Calculated properties

| Formula | Symmetry | Theory | States at the Fermi level [per eV per atom] |
|---|---|---|---|
| Ni3CoY2As4 | P-4m2 | r2SCAN | 0.24 |
| Rh5Mg3P2 | P4/mbm | r2SCAN | 0.28 |